## Ru (ruthenium) [P6₃/mmc, #194], pair of substitutional silicon (replacing ruthenium) and interstitial hydrogen atoms, periodic simulation cell of 96 sites
PBEsol on rescaled r²SCAN geometries results
remark: not checked against measurements; only an order of magnitude, with no vibrational entropy
log₁₀ K_eq for the pairing reaction X + Y ⇌ XY at 100 °C (dilute limit, concentrations normalized per host atom): 1.6
log₁₀ K_eq for the pairing reaction X + Y ⇌ XY at 400 °C (dilute limit, concentrations normalized per host atom): 1.4

## Nb (niobium) [Im3̄m, #229], pair of substitutional tantalum (replacing niobium) and interstitial oxygen atoms, periodic simulation cell of 108 sites
DFT-r2SCAN results
remark: not checked against measurements; only an order of magnitude, with no vibrational entropy
log₁₀ K_eq for the pairing reaction X + Y ⇌ XY at 100 °C (dilute limit, concentrations normalized per host atom): 1.3
log₁₀ K_eq for the pairing reaction X + Y ⇌ XY at 400 °C (dilute limit, concentrations normalized per host atom): 1.1

## Cu (copper) [Fm3̄m, #225], pair of substitutional cobalt (replacing copper) and interstitial oxygen atoms, periodic simulation cell of 108 sites
RPBE on rescaled r²SCAN geometries results
remark: not checked against measurements; only an order of magnitude, with no vibrational entropy
log₁₀ K_eq for the pairing reaction X + Y ⇌ XY at 100 °C (dilute limit, concentrations normalized per host atom): 4.0
log₁₀ K_eq for the pairing reaction X + Y ⇌ XY at 400 °C (dilute limit, concentrations normalized per host atom): 2.6

## Rh (rhodium metal) [Fm3̄m, #225], pair of substitutional aluminum (replacing rhodium) and interstitial hydrogen atoms, periodic simulation cell of 108 sites
DFT-r2SCAN results
remark: not checked against measurements; only an order of magnitude, with no vibrational entropy
log₁₀ K_eq for the pairing reaction X + Y ⇌ XY at 100 °C (dilute limit, concentrations normalized per host atom): 1.9
log₁₀ K_eq for the pairing reaction X + Y ⇌ XY at 400 °C (dilute limit, concentrations normalized per host atom): 1.7

## NiSi (nickel monosilicide) [Pnma, #62], defect complex of Ga_Si with off-centre O_Ni, MnP structure, 96-atom host supercell
PBEsol on rescaled r²SCAN geometries results
remark: not checked against measurements; may include binding to the vacancy beside O; only an order of magnitude, with no vibrational entropy
log₁₀ K_eq for the pairing reaction X + Y ⇌ XY at 100 °C (dilute limit, concentrations normalized per host atom): 2.8
log₁₀ K_eq for the pairing reaction X + Y ⇌ XY at 400 °C (dilute limit, concentrations normalized per host atom): 1.9

## Ag (silver) [Fm3̄m, #225], substitutional In-Ni pair (both on Ag sites), periodic simulation cell of 108 sites
DFT-r2SCAN results
remark: not checked against measurements; only an order of magnitude, with no vibrational entropy
log₁₀ K_eq for the pairing reaction X + Y ⇌ XY at 100 °C (dilute limit, concentrations normalized per host atom): 2.5
log₁₀ K_eq for the pairing reaction X + Y ⇌ XY at 400 °C (dilute limit, concentrations normalized per host atom): 1.9

## NiAl (nickel monoaluminide) [Pm3̄m, #221], defect complex of Mn_Al with off-centre O_Ni, CsCl structure, 108-atom host supercell
DFT-r2SCAN results
remark: not checked against measurements; may include binding to the vacancy beside O; only an order of magnitude, with no vibrational entropy
log₁₀ K_eq for the pairing reaction X + Y ⇌ XY at 100 °C (dilute limit, concentrations normalized per host atom): 3.0
log₁₀ K_eq for the pairing reaction X + Y ⇌ XY at 400 °C (dilute limit, concentrations normalized per host atom): 2.1